{"formula": "Cr4SeTe3", "sg": "P4mm", "xc": "LAK", "remark": "not the ground state; doubtful: it includes the strain energy of another functional's geometry", "energy of formation [eV per atom]": 0.27}
{"formula": "MgAl2ZrO6", "sg": "Imm2", "xc": "DFT (PBEsol)", "energy of formation [eV per atom]": -3.10}